We ran r2SCAN+rVV10 on interstitial F at the coincidence interface of NiAl(110) with two sheets of graphene (1.04 nm² per solute atom, 9:20 coincidence of surface unit cells, 30° in-plane rotation, strain in graphene of 0.8% and -1.2%) (remark: not checked against measurements; an idealized interface, with no sites tried inside the graphene) and found that its E$_{seg}$ at the most stable site, relative to a bulk NiAl interstitial site (negative = bound) is -3.58 eV. When interstitial O at the metastable form of the coincidence interface of NiAl(110) with N-terminated wurtzite AlN(000-1) (most stable interstitial site that displaces no host atom, one solute atom per 0.93 nm², matched at 8:11 surface cells, rotated by 12.4°, AlN strained by 3.7% and -2.7%) is calculated with r2SCAN meta-GGA (remark: not checked against measurements; an idealized interface, with no sites tried inside the AlN; the clean interface may be only metastable; it's nearly two separate defects in one place), the segregation energy relative to an interstitial site in bulk NiAl (negative = favourable) is -2.72 eV.